Computed values

## SrCuCrS3 (P2_1/m), at a temperature of 600 K
r2SCAN results
cubic force at classical thermal amplitudes (% of harmonic): 27
percent 4-phonon contribution to τ⁻¹ of heat-carrying phonons: 15
off-diagonal contribution to lattice thermal conductivity in percent: 17

## Ca2Mo3O8 (P-1), at 600 K
r2SCAN+U results
cubic force at classical thermal amplitudes (% of harmonic): 23
percent 4-phonon contribution to τ⁻¹ of heat-carrying phonons: 7
off-diagonal contribution to lattice thermal conductivity in percent: 13